Calculated properties

## CsLiCdTe2 [I-4m2]
PET-OMat-S (machine-learned potential) results
elastic constant C44: 7.78 GPa
Poisson's ratio (Hill average): 0.264
longitudinal speed of sound in a polycrystal: 2.462 km/s
transverse speed of sound in a polycrystal: 1.393 km/s
elastic Debye temperature: 140.6 K

## tetragonal Ga₂LaSc₂ [I4/mmm, #139], (100) face, 6.6 Å thick film
r2SCAN results
calculated band gap: 0.00 eV

## rhombohedral O₃SnZr [R3̄, #148], neutral missing O atom (v_{O}), calculated in a cell of 40 atoms
TASK results
calculated gap between filled and empty levels: 1.613 eV

## IrRhIn2 [Fm-3m], (110) surface, 6.8 Å film
HSE06 results
remark: doubtful: it includes the strain energy of another functional's geometry
surface energy: 1.31 J/m2

## tetragonal AsBaSc [P4/nmm, #129], (101) face, 7.9 Å thick film
PBEsol results
density of states within about 0.2 eV of the Fermi level: 1.347 states/eV per atom

## Ti3In [Pm-3m], neutral Ti vacancy, 32-atom cell
r2SCAN results
density of states within about 0.4 eV of the Fermi level: 1.252 states/eV per atom

## Pb7S4Se3 [P1]
PBEsol results
lattice constant a: 4.238 Å
lattice constant b: 4.238 Å
lattice constant c: 21.17 Å

## CuNiV2O7 [Cc]
PBEsol results
remark: doubtful: two programs disagree under PBEsol
net magnetic moment: 0.27 μB/atom

## monoclinic HfS₃SeTa [Pm, #6], isolated sheet, 1 layer thick
HSEsol results
calculated band gap: 0.00 eV

## TaVSi [P-62m], neutral V-on-Si antisite (6-fold site), 27-atom cell, from the pure elements
mBEEF results
remark: doubtful: it includes the strain energy of another functional's geometry
formation energy: 2.43 eV

## LaRhAl5 [P4/mmm], Ga substituting for Al (3-fold site), 1 in 20
r²SCAN+SOC results
substitution energy: 0.05 eV

## monoclinic Al₃B₅N₅P₃ [Cm, #8]
HSEsol results
calculated band gap: 1.50 eV

## rhombohedral SbTe₂Ti₂ [R3̄m, #166], isolated sheet, 2-layer-thick film
r²SCAN+D3(BJ) results
mean distance to the nearest neighbour: 2.765 Å
height between the outermost atoms: 16.44 Å
mean spacing of the layers: 9.807 Å

## rhombohedral H₆NiSr [R3̄m, #166], (112̄0) face, 4.7 Å thick film
r²SCAN+rVV10 results
calculated band gap: 3.13 eV

## monoclinic CdPb₆S₈Sn [P2/m, #10]
M06-2X results
calculated widest gap near the Fermi level: 2.644 eV
calculated gap between filled and empty levels: 2.644 eV

## monoclinic Rb₂Se₅ [C2/m, #12], (010) face, 12.7 Å thick film
PBEsol results
electron affinity: 3.64 eV

## tetragonal AuIn₄Pd₁₅ [P4/mmm, #123], neutral missing Pd atom (v_{Pd}) (site 5 of 6), calculated in a cell of 40 atoms
r2SCAN results
density of states within about 0.4 eV of the Fermi level: 0.740 states/eV per atom

## rhombohedral Se₂TbTl [R3̄m, #166], (112̄0) face, 4.1 Å thick film
PET-OMat-S (machine-learned potential) results
surface energy: 0.36 J/m2

## hexagonal C₂GeV₄Zn [P6̄m2, #187]
PET-OMAD-S (machine-learned potential) results
bulk modulus: 166 GPa

## rhombohedral F₆GaTi [R3̄, #148], Sn substituting for Ti (Sn_{Ti}), 1 of 4 replaced
PBEsol results
substitution energy: 3.14 eV

## tetragonal Al₂Au₄Mn [I4/mmm, #139], neutral missing Mn atom (v_{Mn}), calculated in a cell of 28 atoms
r2SCAN results
remark: doubtful
net spin moment of the cell: 4.362 μB

## tetragonal MnRh₄Ti₅ [P4/mmm, #123], (110) face, 8.4 Å thick film
HSE06 results
density of states within about 0.2 eV of the Fermi level: 0.467 states/eV per atom

## Co3Pd5 [P4/mmm], Ir substituting for Co (site 2 of 2), 8.33% Ir
PBEsol results
density of states within about 0.4 eV of the Fermi level: 1.179 states/eV per atom
spin polarisation near the Fermi level: -57.78 %
net spin moment of the cell: 28.09 μB
largest spin moment on one atom: 2.030 μB

## tetragonal CaCuRuSi₂ [I4̄m2, #119], (100) face, 6.0 Å thick film
N12 results
remark: doubtful: it includes the strain energy of another functional's geometry
surface energy: 1.63 J/m2

## orthorhombic B₃CsH₈ [Cmcm, #63], neutral missing B atom (v_{B}) (3-fold site), calculated in a cell of 72 atoms
LDA results
net spin moment of the cell: 1 μB
largest spin moment on one atom: 0.428 μB

## ZnTe [P6422], (11-20) surface, 9.2 Å film
r2SCAN results
ionization energy: 4.95 eV
lab value: ZnTe (phase not stated): ionisation energy = 5.76 eV (photothreshold)

## orthorhombic O₈Si₂SnTi [Pmmm, #47]
rigid-ion Morse (force field) results
shear modulus (Hill average): 97.73 GPa
Young's modulus (Hill average): 260.7 GPa
highest zone-centre vibration of the computed cell: 988.7 cm⁻¹
Poisson's ratio (Hill average): 0.334
longitudinal speed of sound in a polycrystal: 8.889 km/s
transverse speed of sound in a polycrystal: 4.437 km/s

## Fe3Al2Ge [P63/mmc], (10-10) surface, 4.2 Å film
HSE06 results
net magnetic moment: 1.33 μB/atom

## rhombohedral BeP₂Rb₄ [R3̄m, #166]
PBEsol results
volume: 34.9 Å³/atom

## cubic B₆Y [Pm3̄m, #221]
WC results
density of states within about 0.4 eV of the Fermi level: 0.125 states/eV per atom

## cubic Cu₄MgSn [F4̄3m, #216], Pb substituting for Sn (Pb_{Sn}), 1 of 4 replaced
r²SCAN+rVV10 results
remark: doubtful: it includes the strain energy of another functional's geometry
substitution energy: 0.64 eV

## tetragonal Ag₄Au₄Pd [I4/mmm, #139], (001) face, 8.0 Å thick film
optPBE-vdW results
calculated band gap: 0.00 eV